Ga$_2$Ni$_4$Ca (P4$_2$/mnm), compare: mixture by DFT (PBE) -> DFT-PBE atomic volume 14.51 Å³/atom, PBE formation energy -0.359 eV/atom
In$_3$Pt$_2$ (P$\bar{3}$m1), compare: mixture by DFT (PBE) -> DFT-PBE atomic volume 20.77 Å³/atom, PBE formation energy -0.467 eV/atom
LuCCl (C2/m), compare: mixture by DFT (PBE) -> DFT-PBE atomic volume 20.91 Å³/atom, PBE formation energy -1.199 eV/atom